orthorhombic Co7Cu [Imm2, no. 44], (100) facet, 3.7 Å thick / DFT-r2SCAN / work function 4.36 eV
orthorhombic Hf2MoZn2 [Cmmm, no. 65], (100) facet, 7.3 Å thick / DFT-r2SCAN / work function 3.74 eV
monoclinic V2Sn2S5Se3 [Cm, no. 8], ultrathin sheet, 2L / rVV10 / work function 5.80 eV
tetragonal HfTiNbPd [P4mm, no. 99], (110) facet, 4.6 Å thick / DFT-HSE06 / work function 3.86 eV
CaCu9Cd2, (100) film, about 8 Å thick, with Hg for the outermost Cd / DFT-PBEsol / work function 4.58 eV
cubic TiRuRhIn [F-43m, no. 216], (110) facet, 6.6 Å thick / DFT-PBEsol / work function 4.42 eV
tetragonal CaIrSn [P4/nmm, no. 129], (100) facet, 8.8 Å thick / TASK / work function 3.00 eV
tetragonal Y4ZnAl3 [P4/mmm, no. 123], (110) facet, 10.0 Å thick / DFT-HSE06 / work function 3.41 eV
rhombohedral V2CS [R-3m, no. 166], (11-20) facet, 9.1 Å thick / SG4 / work function 4.14 eV
rhombohedral La5NS4 [R-3m, no. 166], (100) facet, 13.6 Å thick / DFT-PBEsol / work function 3.52 eV
GdSi [Pnma], (010) surface, 7.7 Å film / DFT-r2SCAN / work function 3.28 eV
orthorhombic ruthenium monoboride [Immm, no. 71], (010) facet, 4.9 Å thick / DFT-r2SCAN / work function 5.54 eV
trigonal SrAl2H2 [P-3m1, no. 164], (11-20) facet, 11.3 Å thick / vdW-DF2 / work function 4.07 eV
L21 ScPd2Al, (110) facet, 8.9 Å thick / DFT-HSE06 / work function 3.99 eV
RhPt5, (100) film, about 10 Å thick, with Ni for the outermost Pt / DFT-r2SCAN (remark: doubtful) / work function 4.61 eV
Pt2Ni5Ga2 [C2/m], (110) surface, 13.5 Å film / DFT-r2SCAN / work function 4.94 eV